Calculated properties

crystal & symmetry & case & theory & result \\
\hline
MgNiF4 & Cmmm & (100) surface, 13.2 Å film & DFT-PBE & ⟨d$_{NN}$⟩ 1.984 Å; geometric slab thickness excluding atomic radii 12.54 Å; shortest interatomic distance 1.917 Å \\
ordered In$_{0.2}$Ga$_{0.4}$Al$_{0.4}$Sb(100) surface & Imm2 & 8.9 Å thick film & DFT-PBE & ⟨d$_{NN}$⟩ 2.695 Å; geometric slab thickness excluding atomic radii 7.422 Å; shortest interatomic distance 2.665 Å \\
TeSe(100) surface & C2 & 11.0 Å thick film & DFT-PBE & ⟨d$_{NN}$⟩ 2.520 Å; geometric slab thickness excluding atomic radii 9.537 Å; shortest interatomic distance 2.476 Å \\
InSbSeTe2 & R3m & sheet, 1 layer & PBE+D3(BJ) & ⟨d$_{NN}$⟩ 2.922 Å; thickness between the outermost atoms 6.812 Å; unit-cell parameter a 4.162 Å \\
FeKCl$_{3}$(001) surface & Pnma & 21.3 Å thick film & DFT-PBEsol & ⟨d$_{NN}$⟩ 2.539 Å; geometric slab thickness excluding atomic radii 19.99 Å; shortest interatomic distance 2.315 Å \\
Zn$_{2}$MgO$_{3}$(010) surface & Imm2 & 19.6 Å thick film & DFT-PBE & ⟨d$_{NN}$⟩ 1.969 Å; geometric slab thickness excluding atomic radii 17.89 Å; shortest interatomic distance 1.876 Å \\
cubic K2SiF6 & Fm-3m & (110) surface, 11.5 Å film & DFT-PBEsol & ⟨d$_{NN}$⟩ 1.939 Å; geometric slab thickness excluding atomic radii 10.77 Å; shortest interatomic distance 1.685 Å \\
PbMgNa$_{2}$(10-10) surface & P6$_{3}$/mmc & 4.5 Å thick film & DFT-PBE & ⟨d$_{NN}$⟩ 2.955 Å; geometric slab thickness excluding atomic radii 2.975 Å; shortest interatomic distance 2.754 Å \\
VNbC(11-20) surface & P3m1 & 4.5 Å thick film & DFT-PBE & ⟨d$_{NN}$⟩ 2.024 Å; geometric slab thickness excluding atomic radii 2.984 Å; shortest interatomic distance 1.972 Å \\
hexagonal close-packed Zr(10-11) surface & - & 14.8 Å thick film & DFT-PBE & ⟨d$_{NN}$⟩ 3.104 Å; geometric slab thickness excluding atomic radii 12.46 Å; shortest interatomic distance 3.074 Å \\
ordered HgSe$_{0.5}$Te$_{0.5}$(11-20) surface & P3m1 & 8.9 Å thick film & DFT-PBEsol & ⟨d$_{NN}$⟩ 2.647 Å; geometric slab thickness excluding atomic radii 7.444 Å; shortest interatomic distance 2.587 Å \\
AlGaNAs(11-20) surface & P3m1 & 3.6 Å thick film & DFT-PBE & ⟨d$_{NN}$⟩ 1.973 Å; geometric slab thickness excluding atomic radii 2.902 Å; shortest interatomic distance 1.806 Å \\
AlIn$_{6}$(100) surface & C2/m & 11.7 Å thick film & DFT-PBE & ⟨d$_{NN}$⟩ 3.133 Å; geometric slab thickness excluding atomic radii 9.757 Å; shortest interatomic distance 3.012 Å \\
zinc-blende GaAs(110) surface & F-43m & 6.1 Å thick film & DFT-PBE & ⟨d$_{NN}$⟩ 2.478 Å; geometric slab thickness excluding atomic radii 4.542 Å; shortest interatomic distance 2.464 Å \\
MoW$_{2}$Ta$_{2}$(110) surface & I4mm & 9.1 Å thick film & DFT-PBE & ⟨d$_{NN}$⟩ 2.705 Å; geometric slab thickness excluding atomic radii 6.761 Å; shortest interatomic distance 2.634 Å \\
ScSbSe$_{2}$Te & R3m & isolated sheet, thickness 1 layer & PBE+D3(BJ) & ⟨d$_{NN}$⟩ 2.765 Å; thickness between the outermost atoms 6.789 Å; unit-cell parameter a 4.022 Å \\
Si$_{2}$CGe(11-20) surface & P3m1 & 6.8 Å thick film & DFT-PBEsol & ⟨d$_{NN}$⟩ 1.997 Å; geometric slab thickness excluding atomic radii 6.784 Å; shortest interatomic distance 1.825 Å \\
HfTiGe2 & Amm2 & (010) surface, 5.7 Å film & DFT-PBEsol & ⟨d$_{NN}$⟩ 2.656 Å; geometric slab thickness excluding atomic radii 4.117 Å; shortest interatomic distance 2.593 Å \\
rutile VO$_{2}$(001) surface & P4$_{2}$/mnm & 4.2 Å thick film & DFT-PBEsol & ⟨d$_{NN}$⟩ 1.805 Å; geometric slab thickness excluding atomic radii 2.719 Å; shortest interatomic distance 1.797 Å \\
Ga$_{6}$SeS$_{5}$ & Cm & isolated sheet, thickness 1 layer & PBE+D3(BJ) & ⟨d$_{NN}$⟩ 2.371 Å; thickness between the outermost atoms 4.807 Å; unit-cell parameter a 3.647 Å; cell length b 18.92 Å \\
rutile GeO$_{2}$(100) surface & P4$_{2}$/mnm & 8.8 Å thick film & DFT-PBEsol & ⟨d$_{NN}$⟩ 1.863 Å; geometric slab thickness excluding atomic radii 8.625 Å; shortest interatomic distance 1.833 Å \\
WSiGe(0001) surface & P3$_{2}$12 & 8.9 Å thick film & DFT-PBEsol & ⟨d$_{NN}$⟩ 2.499 Å; geometric slab thickness excluding atomic radii 7.115 Å; shortest interatomic distance 2.416 Å \\
Sb & - & (0001)-oriented film, approximately 11 Å thick, with Sn on the outermost Sb sites & DFT-PBEsol & ⟨d$_{NN}$⟩ 2.912 Å; thickness between the outermost atoms 8.943 Å; substituent–host nearest-neighbor distance in the film 2.897 Å \\
antifluorite PbMg$_{2}$(110) surface & - & 4.9 Å thick film & DFT-PBE & ⟨d$_{NN}$⟩ 2.987 Å; geometric slab thickness excluding atomic radii 2.929 Å; shortest interatomic distance 2.987 Å \\